RPBE ΔSCF on r²SCAN+rVV10 geometries gives a surface Ru atom (bonded to 9 Ru, and to F of the adsorbate; 1.2 Å below the adsorbate-free surface's top heavy atom) beside intact adsorbed TaF5 on (2×2)-O/Ru(0001) (0.25 ML, hcp hollow) (coverage = 0.99/nm2) (remark: its lab check passed, but had no case like this) a Ru 3d5/2 core-electron binding energy (CEBE) from E_F on a scale anchored to one measured line of 279.71 eV and a Ru 3d5/2 core-level shift with respect to the substrate line of -0.29 eV.
RPBE ΔSCF on r²SCAN+rVV10 geometries gives a surface Ru atom (bonded to H, 6 Al and 4 Ru; level with the adsorbate-free surface's top heavy atom; one of 2 alike) beside intact adsorbed Al(NMe2)3 on pristine RuAl (110) facet (coverage = 1.00/nm2) (remark: its lab check passed, but had no case like this; its calibration, in a metal, may not carry over) a Ru 3d5/2 core-electron binding energy (CEBE) from E_F on a scale anchored to one measured line of 278.63 eV.